Computed values

amorphous InGaZnO4 (cooled at 270 K/ps), Ga atom (bonded to 5 O; 3.74 Å from the defect) at an O vacancy holding one H (charge -1; as H on metal; the missing O was bonded to 2 In and 2 Zn; nearest metals Zn at 1.9 Å, In at 2.0 Å, In at 2.5 Å, Zn at 2.8 Å and In at 3.5 Å); r2SCAN (remark: such values missed their lab check; a learned potential made the glass; metals trap two of the electrons, and in HSE06 such forms are almost never as stable as charge +1; includes a lasting rearrangement of the glass); gallium-71 quadrupolar coupling C_Q: -23.9 MHz; EFG asymmetry parameter η: 0.12